Simulation summary

[DFT (r2SCAN)] sphalerite zinc telluride, zinc divacancy (V_Zn–V_Zn), minimum-energy configuration at every charge state (remark: the pair may not be bound; not checked against measurements): ΔV_rel (q = -3, EF = EV) = -28.9 Å^3, charge-state -3 relaxation volume, Fermi level pinned to the conduction band edge = -77.5 Å^3, minimum dE_f/dε over defect orientations for biaxial tensile strain in the (001) plane, q = -3, EF at the VBM = 72 meV/%, (dE_f/dε_∥)_max over orientations, (001) biaxial strain, tension positive, q = -3, EF = E_VBM = 102 meV/%, strain sensitivity of the defect formation energy under [110] uniaxial tensile stress, signed minimum over orientations (q = -3, Fermi level at VBM) = 27 meV/%, maximum strain derivative of the defect formation energy over orientations, uniaxial tension along [110], charge state -3, Fermi level at the VBM = 75 meV/%
[DFT (r2SCAN)] Al3Hf in I4/mmm, interstitial C paired with a missing Hf atom (C_i–V_Hf), Strukturbericht D0_22 (remark: probably only metastable against splitting into two defects): defect relaxation volume (256-site supercell) = -1.3 Å^3, separation between the defect atom and its nearest Al neighbour = 1.95 angstrom, distance from the C defect atom to the center of the vacant site = 1.85 angstrom, Bader net charge of the carbon atom forming the defect = -2.99 e
[hybrid DFT (HSE06)] zinc blende gallium(III) phosphide in F-43m, interstitial Ni (Ni_i), in the most stable geometry along its diffusion pathway (remark: not checked against measurements): Ω_rel at q = 0 = 5.8 Å^3
[DFT (r2SCAN)] cubic yttrium(III) oxide, F-on-O substitution paired with a Ge-on-Y substitution (F_O–Ge_Y), minimum-energy configuration at every charge state (remark: not checked against measurements): ΔV_rel (q = -1, EF = EV) = 7.3 Å^3, charge-state -1 relaxation volume, Fermi level pinned to the conduction band edge = 2.9 Å^3
[DFT (r2SCAN)] diamond (carbon), Be substitutional paired with a Si substitutional (Be_C–Si_C), minimum-energy configuration at every charge state: ΔV_rel (q = -1, EF = EV) = 11.5 Å^3, charge-state -1 relaxation volume, Fermi level pinned to the conduction band edge = 10.7 Å^3, strain derivative of the defect formation energy, dE_f/dε, for biaxial tension in the (001) plane, q = -1, EF at the VBM = -579 meV/%, strain sensitivity of the defect formation energy under [110] uniaxial tensile stress, signed minimum over orientations (q = -1, Fermi level at VBM) = -353 meV/%, maximum strain derivative of the defect formation energy over orientations, uniaxial tension along [110], charge state -1, Fermi level at the VBM = -218 meV/%
[DD-r2SCAN] wurtzite gallium(III) nitride in P6_3mc, Mn-on-Ga substitution paired with interstitial F (Mn_Ga–F_i), minimum-energy configuration at every charge state (remark: not checked against measurements): ΔV_rel (q = -1, EF = EV) = 9.1 Å^3, charge-state -1 relaxation volume, Fermi level pinned to the conduction band edge = 3.0 Å^3, strain derivative of the defect formation energy, dE_f/dε, for biaxial tension in the (001) plane, q = -1, EF at the VBM = -137 meV/%, strain sensitivity of the defect formation energy under [100] uniaxial tensile stress, signed minimum over orientations (q = -1, Fermi level at VBM) = -63 meV/%, maximum strain derivative of the defect formation energy over orientations, uniaxial tension along [100], charge state -1, Fermi level at the VBM = -37 meV/%
[DFT (r2SCAN)] CaF2 (calcium fluoride) in Fm-3m, In-on-Ca substitution paired with a missing Ca atom (In_Ca–V_Ca), in the most stable geometry along its diffusion pathway (remark: not checked against measurements): ΔV_rel (q = -1, EF = EV) = 4.9 Å^3, charge-state -1 relaxation volume, Fermi level pinned to the conduction band edge = -5.8 Å^3
[DD-r2SCAN] monoclinic gallia, Fe-on-Ga substitution paired with interstitial Li (Fe_Ga–Li_i), minimum-energy configuration at every charge state (remark: not checked against measurements): ΔV_rel (q = +1, EF = EV) = 7.6 Å^3, charge-state +1 relaxation volume, Fermi level pinned to the conduction band edge = 14.8 Å^3
[hybrid DFT (HSE06)] zinc blende gallium(III) arsenide in F-43m, Ga-on-As antisite paired with an O-on-As substitution (Ga_As–O_As), minimum-energy configuration at every charge state: Ω_rel at q = 0 = -8.9 Å^3, lowest (most negative or least positive) strain derivative of the formation energy among defect orientations, (001) biaxial tension, q = 0 = 24 meV/%, max. slope of formation energy vs. (001) biaxial tensile strain across orientational variants of the defect, charge 0 = 63 meV/%, strain sensitivity of the defect formation energy under [110] uniaxial tensile stress, signed minimum over orientations (q = 0) = -37 meV/%, dE_f/dε for uniaxial stress ∥ [110] (ε > 0 in tension, q = 0, max. over orientations) = 87 meV/%
[DD-r2SCAN] monoclinic zirconium oxide in P2_1/c, Ge-on-Zr substitution paired with a N-on-O substitution (Ge_Zr–N_O), minimum-energy configuration at every charge state (remark: not checked against measurements): ΔV_rel (q = -1, EF = EV) = 3.0 Å^3, charge-state -1 relaxation volume, Fermi level pinned to the conduction band edge = 2.7 Å^3, strain derivative of the defect formation energy, dE_f/dε, for biaxial tension in the (001) plane, q = -1, EF at the VBM = 34 meV/%, formation energy change per unit tensile strain under [100] uniaxial stress, q = -1, EF at the valence band maximum = -91 meV/%
[hybrid DFT (HSE06)] zinc blende boron nitride, Mg-on-B substitution paired with a Si-on-B substitution (Mg_B–Si_B), minimum-energy configuration at every charge state (remark: not checked against measurements): ΔV_rel (q = +1, EF = EV) = 16.5 Å^3, charge-state +1 relaxation volume, Fermi level pinned to the conduction band edge = 17.0 Å^3, minimum dE_f/dε over defect orientations for biaxial tensile strain in the (001) plane, q = +1, EF at the VBM = -660 meV/%, (dE_f/dε_∥)_max over orientations, (001) biaxial strain, tension positive, q = +1, EF = E_VBM = -622 meV/%, strain sensitivity of the defect formation energy under [110] uniaxial tensile stress, signed minimum over orientations (q = +1, Fermi level at VBM) = -347 meV/%, maximum strain derivative of the defect formation energy over orientations, uniaxial tension along [110], charge state +1, Fermi level at the VBM = -281 meV/%
[DD-r2SCAN] c-silicon, Ga substitutional paired with a S substitutional (Ga_Si–S_Si), minimum-energy configuration at every charge state: Ω_rel at q = 0 = 1.7 Å^3, rate of change of formation energy with (001) in-plane biaxial tensile strain at charge 0 = -13 meV/%, strain sensitivity of the defect formation energy under [110] uniaxial tensile stress, signed minimum over orientations (q = 0) = -19 meV/%, dE_f/dε for uniaxial stress ∥ [110] (ε > 0 in tension, q = 0, max. over orientations) = 6 meV/%
[DD-r2SCAN] CuAu-I ordered In0.5Ga0.5As in P-4m2, Te-on-As substitution paired with a missing In atom (Te_As–V_In), alloy with ordered site occupancies, energetically preferred defect structure taken separately for each charge (remark: not checked against measurements): ΔV_rel (q = -1, EF = EV) = -15.2 Å^3, charge-state -1 relaxation volume, Fermi level pinned to the conduction band edge = -31.2 Å^3, strain derivative of the defect formation energy, dE_f/dε, for biaxial tension in the (001) plane, q = -1, EF at the VBM = 162 meV/%, lower limit over orientations of the formation energy vs. tensile strain slope, [100] uniaxial stress in the tetragonal setting, charge -1, Fermi energy at the valence band edge = 45 meV/%, strain coefficient of the formation energy (tension positive) for uniaxial loading along [100] of the tetragonal cell with free lateral relaxation, most positive over orientations, charge -1, Fermi level at EV = 114 meV/%
[DFT (r2SCAN)] cuprite (dicopper oxide), Na-on-Cu substitution (Na_Cu), minimum-energy configuration at every charge state (remark: not checked against measurements): Ω_rel at q = 0 = 7.6 Å^3, rate of change of formation energy with (001) in-plane biaxial tensile strain at charge 0 = -15 meV/%, strain sensitivity of the defect formation energy under [110] uniaxial tensile stress, signed minimum over orientations (q = 0) = -11 meV/%, dE_f/dε for uniaxial stress ∥ [110] (ε > 0 in tension, q = 0, max. over orientations) = 4 meV/%
[DFT (r2SCAN)] bixbyite indium sesquioxide, Zr-on-In substitution paired with an O interstitial (Zr_In–O_i), minimum-energy configuration at every charge state (remark: not checked against measurements): ΔV_rel (q = -1, EF = EV) = 6.9 Å^3, charge-state -1 relaxation volume, Fermi level pinned to the conduction band edge = 1.5 Å^3, minimum dE_f/dε over defect orientations for biaxial tensile strain in the (001) plane, q = -1, EF at the VBM = -77 meV/%, (dE_f/dε_∥)_max over orientations, (001) biaxial strain, tension positive, q = -1, EF = E_VBM = -69 meV/%, strain sensitivity of the defect formation energy under [110] uniaxial tensile stress, signed minimum over orientations (q = -1, Fermi level at VBM) = -49 meV/%, maximum strain derivative of the defect formation energy over orientations, uniaxial tension along [110], charge state -1, Fermi level at the VBM = 0 meV/%
[hybrid DFT (HSE06)] alpha-Al2O3 in R-3c, C on O's site next to Zn on Al's site, in its lowest form at each charge (remark: not checked against measurements): ΔV_rel (q = +2, EF = EV) = 11.1 Å^3, charge-state +2 relaxation volume, Fermi level pinned to the conduction band edge = 27.5 Å^3
[DFT (r2SCAN)] ferroelectric orthorhombic hafnium dioxide, Al-on-Hf substitution paired with an Y-on-Hf substitution (Al_Hf–Y_Hf), minimum-energy configuration at every charge state (remark: not checked against measurements): Ω_rel at q = 0 = 6.9 Å^3, rate of change of formation energy with (001) in-plane biaxial tensile strain at charge 0 = -85 meV/%, strain derivative of the defect formation energy under uniaxial tension along [100], charge state 0 = 9 meV/%
[DD-r2SCAN] HfSiO4 (hafnium orthosilicate) in I4_1/amd, Fe-on-Hf substitution (Fe_Hf), minimum-energy configuration at every charge state (remark: the spin is unsure; not checked against measurements): Ω_rel at q = 0 = -2.2 Å^3
[hybrid DFT (HSE06)] β-silicon nitride, C-on-Si substitution paired with a Hf-on-Si substitution (C_Si–Hf_Si), minimum-energy configuration at every charge state (remark: not checked against measurements): ΔV_rel (q = -1, EF = EV) = 6.1 Å^3, charge-state -1 relaxation volume, Fermi level pinned to the conduction band edge = 3.9 Å^3
[hybrid DFT (HSE06)] hexagonal La2O3 in P-3m1, F on O's site next to a vacancy of O, in its lowest form at each charge (remark: the spin is unsure; not checked against measurements): ΔV_rel (q = -3, EF = EV) = 14.9 Å^3, charge-state -3 relaxation volume, Fermi level pinned to the conduction band edge = 12.4 Å^3
[DFT (r2SCAN)] rhombohedral lanthanum aluminum oxide in R-3c, Ca-on-La substitution paired with a missing O atom (Ca_La–V_O), minimum-energy configuration at every charge state (remark: rough, as the host's stress is far from linear; not checked against measurements): Ω_rel at q = 0 = -3.3 Å^3
[HSEsol] w-aluminum nitride, Mg-on-Al substitution paired with a Ti-on-Al substitution (Mg_Al–Ti_Al), minimum-energy configuration at every charge state (remark: not checked against measurements): ΔV_rel (q = +1, EF = EV) = 7.6 Å^3, charge-state +1 relaxation volume, Fermi level pinned to the conduction band edge = 14.4 Å^3, strain derivative of the defect formation energy, dE_f/dε, for biaxial tension in the (001) plane, q = +1, EF at the VBM = -147 meV/%, strain sensitivity of the defect formation energy under [100] uniaxial tensile stress, signed minimum over orientations (q = +1, Fermi level at VBM) = -53 meV/%, maximum strain derivative of the defect formation energy over orientations, uniaxial tension along [100], charge state +1, Fermi level at the VBM = -51 meV/%
[DFT (r2SCAN)] IrSi in Pnma, S migration by the interstitial mechanism, on the way S takes a site of Si and pushes that atom out, at the highest saddle for diffusion in three dimensions, S next to 2 Si and 3 Ir (remark: rough, from a coarse k-mesh): trace of the relaxation volume tensor = 19.6 Å^3
[hybrid DFT (HSE06)] wurtzite zinc(II) oxide, interstitial Pt (Pt_i), in the most stable geometry along its diffusion pathway (remark: a rival form or path lies close; not checked against measurements): Ω_rel at q = 0 = 20.2 Å^3
[hybrid DFT (HSE06)] diamond-cubic germanium in Fd-3m, C substitutional paired with a S substitutional (C_Ge–S_Ge), minimum-energy configuration at every charge state: ΔV_rel (q = +1, EF = EV) = -17.0 Å^3, charge-state +1 relaxation volume, Fermi level pinned to the conduction band edge = -8.9 Å^3, strain derivative of the defect formation energy, dE_f/dε, for biaxial tension in the (001) plane, q = +1, EF at the VBM = 100 meV/%, strain sensitivity of the defect formation energy under [110] uniaxial tensile stress, signed minimum over orientations (q = +1, Fermi level at VBM) = -16 meV/%, maximum strain derivative of the defect formation energy over orientations, uniaxial tension along [110], charge state +1, Fermi level at the VBM = 114 meV/%
[hybrid DFT (HSE06)] low quartz (silicon dioxide), Au-on-Si substitution (Au_Si), minimum-energy configuration at every charge state (remark: depends on the cell's size; not checked against measurements): ΔV_rel (q = -1, EF = EV) = 39.7 Å^3, charge-state -1 relaxation volume, Fermi level pinned to the conduction band edge = 22.9 Å^3, strain derivative of the defect formation energy, dE_f/dε, for biaxial tension in the (001) plane, q = -1, EF at the VBM = -100 meV/%, strain sensitivity of the defect formation energy under [100] uniaxial tensile stress, signed minimum over orientations (q = -1, Fermi level at VBM) = -86 meV/%, maximum strain derivative of the defect formation energy over orientations, uniaxial tension along [100], charge state -1, Fermi level at the VBM = 26 meV/%